gaseous Zr(NMe2), name: (dimethylamido)zirconium by ωB97X-D3(BJ) (remark: a ground state's spin is unsure) => r(Zr-N) 1.975 Å
free-standing 2H-WS<sub>2</sub> monolayer with Y at the W site by HSE (remark: such sites, shapes and spins missed their lab check) => d<sub>min</sub>(Y–S) in charge state -1 2.60 Å, Bader charge of the Y atom in charge state -1 1.77 e, μ<sub>spin</sub>, net, at charge -2 1 μB, d<sub>min</sub>(Y–S) in charge state -2 2.60 Å, Bader charge of the Y atom in charge state -2 1.74 e